{"formula": "rock salt indium monoantimonide", "xc": "GGA-PBEsol", "B_0 [GPa]": 57, "experiment": "InSb (F-43m): bulk modulus = 46.6 GPa (293 K)"}
{"formula": "Li2PbMgAsPO8", "sg": "P3", "xc": "MACE-MPA-0 (machine-learned potential)", "remark": "without LO-TO splitting", "ω_max(Γ) [cm^-1]": 977}